{"compound": "CuAu-ordered GaInP2", "space_group": "P-4m2", "expt.": "GaInP2 (phase not stated): band gap = 1.8 eV", "method": "HSE06@PBE", "calculated electronic band gap [eV]": 1.75}
{"compound": "AsIn3PSb", "space_group": "Cm", "system": "under biaxial strain of +2.25% in the (001) plane", "method": "PBE", "calculated electronic band gap [eV]": 0.00}
{"compound": "P2Sb2Zn4Zr", "space_group": "P4/mmm", "system": "constrained to the Zn4ZrP2As2 lattice", "method": "LDA", "calculated electronic band gap [eV]": 0.00}
{"compound": "GaIn3", "space_group": "Cmmm", "system": "external pressure of 4 GPa", "method": "PBE", "calculated electronic band gap [eV]": 0.00}
{"compound": "HfS4Sn", "space_group": "P2/m", "system": "under biaxial strain of +1.5% in the (100) plane", "method": "HSE06", "calculated electronic band gap [eV]": 0.29}
{"compound": "K2CdSiSe4", "space_group": "I-4", "system": "+1% uniaxial strain along [110]", "method": "LAK", "calculated electronic band gap [eV]": 2.64}
{"compound": "AlGa5N6", "space_group": "P3m1", "method": "LDA", "calculated electronic band gap [eV]": 2.29}
{"compound": "Bi3InS3Se3", "space_group": "R3m", "method": "revPBE+D3(BJ)", "calculated electronic band gap [eV]": 0.51}
{"compound": "Fe2MnNi6Pt3", "space_group": "Pmm2", "system": "under biaxial strain of +3.6% in the (100) plane", "method": "PBEsol", "calculated electronic band gap [eV]": 0.00}
{"compound": "silver(I) nitrate", "space_group": "R3m", "method": "HSE06@PBE", "calculated electronic band gap [eV]": 3.65}
{"compound": "WO2Br", "space_group": "P4/mmm", "method": "LDA", "calculated electronic band gap [eV]": 0.00}
{"compound": "wurtzite cuprous iodide", "expt.": "CuI (F-43m): band gap = 3.0 eV", "method": "PBEsol", "calculated electronic band gap [eV]": 1.19}